Computed values

| compound | space group | method | ΔE_f [eV per atom] |
|---|---|---|---|
| Sr-Au-Ag-Zn compound SrAu₂AgZn₂ | P3̄m1 | r2SCAN+D4 | -0.43 |
| ordered Ba₀.₅Sr₀.₅Se₀.₂₅Te₀.₇₅ | Cmmm | HSE | -2.04 |